Computed values

* wet-etch step in which aqueous OH⁻ breaks the In-N bond of the InN cluster model In(OH)₂(H₂O)-NHIn(OH)₂(H₂O), 3 further explicit waters, etchant at 1 mol/L, hydrolysis: ωB97M-V/C-PCM//B3LYP-D4 (remark: this method missed its lab check; the change with temperature is unreliable; the metal has fewer neighbors than in many solids, so may react far more easily than its film; the metal may hold too few waters; ωB97M-V's barriers on metals are below measured ones; forms with a further bridge, which can be much lower, were left out) log10 of the Eyring rate per bond in s⁻¹ (80 °C, 1 mol/L of etchant) 5.3
* the aqueous cleavage of the Ge-Ge bond of GeH(GeH3)2-GeH3 (a cluster model of germanium) by HF2⁻, 3 further explicit waters, etchant at 1 mol/L, direct path with no adduct: ωB97M-V/C-PCM//B3LYP-D4 (remark: this method missed its lab check; the change with temperature is unreliable; ωB97M-V's barriers for Ge and SiGe are far above those from measured etch rates) log10 of the Eyring rate per bond in s⁻¹ (80 °C, 1 mol/L of etchant) -12.4
* aqueous cleavage of the In-O bond of In(OH)2(H2O)-OGa(OH)2(H2O) (a cluster model of an oxide of In, Ga, Zn or Sn, such as IGZO or ITO) by H2O2 (keeping its O-O bond), 3 further explicit waters, etchant at 1 mol/L, a path on which the metal first binds the new group: PBE0-D3(BJ)/SMD//B3LYP-D4 (remark: this method missed its lab check; the change with temperature is unreliable; the metal has fewer neighbors than in many solids, so may react far more easily than its film; the metal may hold too few waters; ωB97M-V's barriers on metals are below measured ones; forms with a further bridge, which can be much lower, were left out) log10 of the Eyring rate per bond in s⁻¹ (80 °C, 1 mol/L of etchant) 6.8
* H₃O⁺-assisted cleavage of the Si–N bond of Si(NHSiH₃)₂F-NHSiH₃ (a Si3N4 model cluster) by HF in water, 3 further explicit waters, etchant at 1 mol/L, its parts already together, associative path: ωB97M-V/C-PCM//B3LYP-D4 (remark: this method missed its lab check; the change with temperature is unreliable; ωB97M-V's Si-N barriers are far below those from measured etch rates) log10 of the Eyring rate per bond in s⁻¹ (80 °C, 1 mol/L of preassociated etchant) 6.9
* Ge–O bond cleavage in Ge(OH)₃-OGe(OH)₃ (a cluster model of GeO₂) by HF together with H₃O⁺ in aqueous solution, 3 further explicit waters, etchant at 1 mol/L, its parts already together, associative path: r2SCAN-D4/SMD//B3LYP-D4 (remark: this method missed its lab check; the change with temperature is unreliable) log10 of the Eyring rate per bond in s⁻¹ (80 °C, 1 mol/L of preassociated etchant) 7.1
* Si-H cleavage by HF₂⁻(aq) in Si(SiH₃)₃-H (cluster model for Si), 3 further explicit waters, etchant at 1 mol/L, associative path: LC-ωPBE-D3(BJ)/SMD//B3LYP-D4 (remark: this method missed its lab check; the change with temperature is unreliable) log10 of the Eyring rate per bond in s⁻¹ (80 °C, 1 mol/L of etchant) -1.5
* the aqueous cleavage of the Si-N bond of Si(NH2)F2-NHSiH3 (a cluster model of silicon nitride) by water, 3 further explicit waters, in pure water, associative path: LC-ωPBE-D3(BJ)/SMD//B3LYP-D4 (remark: this method missed its lab check; the change with temperature is unreliable; probably overstates the barrier, as another protonated group would leave first; another path, with a much lower barrier, may be taken instead; ωB97M-V's Si-N barriers are far below those from measured etch rates) log10 of the Eyring rate per bond in s⁻¹ (80 °C, in pure water) 4.8, log10 of the Eyring rate per bond in s⁻¹ (160 °C, in pure water) 5.5
* germanium–hydrogen bond cleavage by HF in aqueous media for germanium modeled as a GeH(GeH₃)₂–H cluster, 6 further explicit waters, etchant at 1 mol/L, direct path with no adduct: LC-ωPBE-D3(BJ)/SMD//B3LYP-D4 (remark: this method missed its lab check; the change with temperature is unreliable; ωB97M-V's barriers for Ge and SiGe are far above those from measured etch rates) log10 of the Eyring rate per bond in s⁻¹ (80 °C, 1 mol/L of etchant) -9.5
* water attack on cluster-modeled GeS₂ (GeH₂(OH)-SGeH₃) with Ge-S bond rupture in aqueous solution, 3 further explicit waters, in pure water, associative path: PBE0-D3(BJ)/SMD//B3LYP-D4 (remark: this method missed its lab check; the change with temperature is unreliable; rough, as its top isn't a saddle) log10 of the Eyring rate per bond in s⁻¹ (80 °C, in pure water) -2.0, log10 of the Eyring rate per bond in s⁻¹ (160 °C, in pure water) -0.9
* the aqueous oxidation of the Si-Si bond of SiF2-Si on an edge of a ten-atom cage cut from silicon and capped with H, as on a (100) face (a cluster model of silicon) by H2O2, 3 further explicit waters, etchant at 1 mol/L, multistep oxidation: r2SCAN-D4/SMD//B3LYP-D4 (remark: this method missed its lab check; the change with temperature is unreliable) log10 of the Eyring rate per bond in s⁻¹ (80 °C, 1 mol/L of etchant) 6.7
* Ge cluster model GeH(GeH₃)(OH)-GeH₃ undergoing Ge-Ge oxidation by HO₂⁻ in water, 3 further explicit waters, etchant at 1 mol/L, one-step oxidation: r2SCAN-D4/SMD//B3LYP-D4 (remark: this method missed its lab check; the change with temperature is unreliable; ωB97M-V's barriers for Ge and SiGe are far above those from measured etch rates) log10 of the Eyring rate per bond in s⁻¹ (80 °C, 1 mol/L of etchant) 5.3
* aqueous cleavage of the Si-O bond of Si(CH2Cl)(OH)2-OSiH3 (a cluster model of a low-k film or a silane's monolayer) by acid hydrolysis with H3O⁺, 3 further explicit waters, etchant at 1 mol/L, associative path: ωB97M-V/C-PCM//B3LYP-D4 (remark: this method missed its lab check; the change with temperature is unreliable; probably too high, as the hydronium must stay beside the bond) log10 of the Eyring rate per bond in s⁻¹ (80 °C, 1 mol/L of etchant) -2.6, log10 of the Eyring rate per bond in s⁻¹ (160 °C, 1 mol/L of etchant) -1.7
* cleavage of the Si–Cl bond by water, assisted by HF, in the SiH(SiH₃)₂–Cl cluster model of halogen-etched silicon in aqueous solution, 3 further explicit waters, etchant at 1 mol/L, associative path: r2SCAN-D4/SMD//B3LYP-D4 (remark: this method missed its lab check; the change with temperature is unreliable; rough, as its top isn't a saddle) log10 of the Eyring rate per bond in s⁻¹ (80 °C, 1 mol/L of etchant) 5.9
* Ga-N bond breaking by H₃PO₄(aq) in GaN modeled as a Ga(OH)₂(H₂O)-NH₂ cluster, 3 further explicit waters, etchant at 1 mol/L, a path on which the metal first binds the new group: r2SCAN-D4/SMD//B3LYP-D4 (remark: this method missed its lab check; the change with temperature is unreliable; the metal has fewer neighbors than in many solids, so may react far more easily than its film; the metal may hold too few waters; ωB97M-V's barriers on metals are below measured ones) log10 of the Eyring rate per bond in s⁻¹ (80 °C, 1 mol/L of etchant) 5.2, log10 of the Eyring rate per bond in s⁻¹ (160 °C, 1 mol/L of etchant) 6.7
* Si–O bond cleavage in Si(OH)₂F-OSiH₃ (a cluster model of SiO₂) by F⁻ in aqueous solution, 3 further explicit waters, etchant at 1 mol/L, associative path: LC-ωPBE-D3(BJ)/SMD//B3LYP-D4 (remark: this method missed its lab check; the change with temperature is unreliable) log10 of the Eyring rate per bond in s⁻¹ (80 °C, 1 mol/L of etchant) 0.3
* oxidation of the SiGe model compound Ge(SiH₃)₂(OH)–H at the Ge–H bond with HO₂⁻ in aqueous solution, 3 further explicit waters, etchant at 1 mol/L, multistep oxidation: PBE0-D3(BJ)/SMD//B3LYP-D4 (remark: this method missed its lab check; the change with temperature is unreliable; ωB97M-V's barriers for Ge and SiGe are far above those from measured etch rates) log10 of the Eyring rate per bond in s⁻¹ (80 °C, 1 mol/L of etchant) -4.3